First-principles data

HSE06 on r2SCAN+rVV10 geometries run on o-ZrO2 (Pca2₁, polar), (011) film, εxx = εyy = -2%, lowest unconstrained switching pathway found, 32 f.u. switched (remark: not checked against measurements; the path passes a structure below both polar states) finished: switching barrier = 24.1 meV per formula unit
DFT (LDA) run on polar orthorhombic (Pca21) ZrO2 with Ti on 12.5% of the cation sites, (001) film, equibiaxial strain -2%, one SQS realization (Zr28Ti4O64), lowest unconstrained path found for polarization switching in 32 f.u. (remark: not checked against measurements; the path passes a structure below both polar states) finished: switching barrier = 21.6 meV per formula unit
DFT-r2SCAN run on wurtzite AlN with Ga on 16.7% of the cation sites and Y on 16.7% of the cation sites, stress-free, one quasi-random Al32Ga8Y8N48 cell, uniform polarization reversal through the layered hexagonal structure (remark: not checked against measurements) finished: switching barrier = 270.3 meV per formula unit, energy of the reversed state relative to the start, with the dopants left in place = 1.6 meV per formula unit
DFT-r2SCAN run on anion-substituted WZ AlN ([P] = 2.08% of anions), Al48PN47 cell relaxed to zero stress, spatially uniform P reversal passing through the layered hexagonal configuration (remark: not checked against measurements) finished: switching barrier = 254.4 meV per formula unit, energy of the reversed state relative to the start, with the dopants left in place = 0.0 meV per formula unit, spontaneous polarization (half the charge switched along c) = 133.3 μC/cm²
HSE06 on r2SCAN+rVV10 geometries run on strontium-doped Hf0.5Zr0.5O2 in the polar Pca2_1 phase, Sr on 6.25% of cation sites with compensating V_O on 3.12% of O sites, (111) film, equibiaxial strain -2%, one SQS realization (Hf15Zr15Sr2O62), lowest unconstrained path found for polarization switching in 32 f.u. (remark: not checked against measurements; the path passes a structure below both polar states) finished: switching barrier = 27.9 meV per formula unit
DFT-r2SCAN run on wurtzite Al0.75Sc0.25N with Zn on 8.33% of the cation sites and Hf on 8.33% of the cation sites, stress-free, one quasi-random Al28Sc12Hf4Zn4N48 cell, lowest unconstrained path found for polarization reversal in 48 formula units (remark: not checked against measurements) finished: switching barrier = 60.4 meV per formula unit
DFT-r2SCAN run on magnesium- and titanium-codoped wurtzite AlN, with 16.7% and 16.7% of cation sites occupied, respectively, (0001) film, equibiaxial strain 0%, one SQS realization (Al32Mg8Ti8N48), lowest unconstrained path found for polarization switching in 48 f.u. (remark: not checked against measurements) finished: switching barrier = 66.7 meV per formula unit
HSE06 on r2SCAN+rVV10 geometries run on Hf0.5Zr0.5O2 (polar orthorhombic, No. 29) doped with Al and Ta on 6.25% and 6.25% of the cation sites respectively, (001)-oriented film at -2% epitaxial strain, biaxial, one Hf14Zr14Al2Ta2O64 special quasirandom structure, uniform switching through the t-phase (remark: not checked against measurements; the tetragonal structure is distorted) finished: switching barrier = 58.7 meV per formula unit
DFT-PBEsol run on polar orthorhombic (Pca21) ZrO2 with uncompensated vacancies on 3.12% of the O sites, (111) film at -2% biaxial strain, Zr32O62 cell, uniform polarization reversal through the tetragonal structure (remark: not checked against measurements) finished: switching barrier = 38.1 meV per formula unit, energy of the reversed state relative to the start, with the dopants left in place = -2.2 meV per formula unit, spontaneous polarization (half the charge switched along c) = 61.5 μC/cm²
DFT-PBEsol run on wurtzite GaN with Mg on 8.33% of the cation sites and Si on 8.33% of the cation sites, (0001) film at -2% biaxial strain, one quasi-random Ga40Mg4Si4N48 cell, lowest unconstrained path found for polarization reversal in 48 formula units (remark: not checked against measurements) finished: switching barrier = 108.1 meV per formula unit
DFT (LDA) run on wurtzite AlN with Ca on 16.7% of the cation sites and Zr on 16.7% of the cation sites, (0001) film at +3% biaxial strain, one quasi-random Al32Ca8Zr8N48 cell, uniform polarization reversal through the layered hexagonal structure (remark: not checked against measurements) finished: switching barrier = 108.6 meV per formula unit, energy of the reversed state relative to the start, with the dopants left in place = -19.4 meV per formula unit, spontaneous polarization (half the charge switched along c) = 90.7 μC/cm²
DFT (LDA) run on lanthanum-doped HfO2 in the polar Pca2_1 phase, La on 6.25% of cation sites with compensating V_O on 1.56% of O sites, (001) film, equibiaxial strain +3%, one SQS realization (Hf30La2O63), lowest unconstrained path found for polarization switching in 32 f.u. (remark: not checked against measurements) finished: switching barrier = 36.5 meV per formula unit
DFT-r2SCAN run on boron- and lanthanum-codoped wurtzite AlN, with 12.5% and 12.5% of cation sites occupied, respectively, fully relaxed, one Al36B6La6N48 SQS, uniform switching through the layered hexagonal (P6_3/mmc) structure (remark: not checked against measurements) finished: switching barrier = 288.4 meV per formula unit, energy of the reversed state relative to the start, with the dopants left in place = -26.6 meV per formula unit, spontaneous polarization (half the charge switched along c) = 128.1 μC/cm²
DFT-PBEsol run on strontium-doped Hf0.5Zr0.5O2 in the polar Pca2_1 phase, Sr on 3.12% of cation sites with compensating V_O on 1.56% of O sites, (111) epitaxial film, biaxial strain of +3%, alloy modelled by one Zr16Hf15SrO63 SQS, spatially uniform switching where the spacer layers turn polar and the polar layers turn into spacers (remark: not checked against measurements) finished: switching barrier = 54.8 meV per formula unit, energy of the reversed state relative to the start, with the dopants left in place = 7.1 meV per formula unit, spontaneous polarization (half the charge switched along c) = 41.3 μC/cm²
r2SCAN+rVV10 run on sodium- and gallium-codoped wurtzite ZnO, with 4.17% and 4.17% of cation sites occupied, respectively, cell relaxed to zero stress, single Zn44Na2Ga2O48 SQS, lowest-energy polarization inversion path found with no imposed uniformity, 48 f.u. (remark: not checked against measurements) finished: switching barrier = 59.1 meV per formula unit
DFT-PBEsol run on anion-substituted WZ Al0.67Sc0.33N ([P] = 2.08% of anions), cell relaxed to zero stress, single Al32Sc16PN47 SQS, lowest-energy polarization inversion path found with no imposed uniformity, 48 f.u. (remark: not checked against measurements) finished: switching barrier = 55.2 meV per formula unit
HSE06 on r2SCAN+rVV10 geometries run on polar orthorhombic (Pca21) Hf0.75Zr0.25O2 with Mg on 3.12% of the cation sites and compensating vacancies on 1.56% of the O sites, stress-free, one quasi-random Hf23Zr8MgO63 cell, lowest unconstrained path found for polarization reversal in 32 formula units (remark: not checked against measurements) finished: switching barrier = 62.9 meV per formula unit
DFT-PBEsol run on calcium- and silicon-codoped wurtzite Al0.75Sc0.25N, with 4.17% and 4.17% of cation sites occupied, respectively, cell relaxed to zero stress, single Al32Sc12Si2Ca2N48 SQS, lowest-energy polarization inversion path found with no imposed uniformity, 48 f.u. (remark: not checked against measurements) finished: switching barrier = 71.5 meV per formula unit
HSE06 on r2SCAN+rVV10 geometries run on polar orthorhombic (Pca21) Hf0.5Zr0.5O2 with La on 3.12% of the cation sites and F on 1.56% of the anion sites, cell relaxed to zero stress, single Zr16Hf15LaO63F SQS, lowest-energy polarization inversion path found with no imposed uniformity, 32 f.u. (remark: not checked against measurements) finished: switching barrier = 57.0 meV per formula unit
DFT-PBEsol run on polar orthorhombic (Pca21) HfO2 with Ce on 12.5% of the cation sites, biaxially strained (+2%) (111) film, single Hf28Ce4O64 SQS, coherent polarization reversal, O-crossing path through Pbcm (cation planes traversed) (remark: not checked against measurements) finished: switching barrier = 172.0 meV per formula unit, energy of the reversed state relative to the start, with the dopants left in place = -6.7 meV per formula unit, spontaneous polarization (half the charge switched along c) = 74.7 μC/cm²
DFT-PBEsol run on magnesium- and hafnium-codoped wurtzite AlN, with 8.33% and 8.33% of cation sites occupied, respectively, (0001) film, +3% biaxial strain, Al40Mg4Hf4N48 SQS cell, homogeneous polarization switching via the h-BN-like structure (remark: not checked against measurements) finished: switching barrier = 106.3 meV per formula unit, energy of the reversed state relative to the start, with the dopants left in place = 0.4 meV per formula unit, spontaneous polarization (half the charge switched along c) = 104.8 μC/cm²
DFT (LDA) run on wurtzite-type BeO with magnesium substituted on 25% of the cation sites, fully relaxed, one Be36Mg12O48 SQS, uniform switching through the layered hexagonal (P6_3/mmc) structure (remark: not checked against measurements) finished: switching barrier = 250.8 meV per formula unit, energy of the reversed state relative to the start, with the dopants left in place = 6.9 meV per formula unit
DFT-r2SCAN run on wurtzite ZnO with Na on 16.7% of the cation sites and In on 16.7% of the cation sites, stress-free, one quasi-random Zn32Na8In8O48 cell, uniform polarization reversal through the layered hexagonal structure (remark: not checked against measurements) finished: switching barrier = 37.4 meV per formula unit, energy of the reversed state relative to the start, with the dopants left in place = -5.8 meV per formula unit, spontaneous polarization (half the charge switched along c) = 75.0 μC/cm²
HSE06 on r2SCAN+rVV10 geometries run on polar orthorhombic (Pca21) ZrO2 with Sc on 6.25% of the cation sites and H on 3.12% of the anion sites, σ = 0, Zr30Sc2O62H2 SQS (one configuration), homogeneous P reversal through P4_2/nmc (remark: not checked against measurements) finished: switching barrier = 39.9 meV per formula unit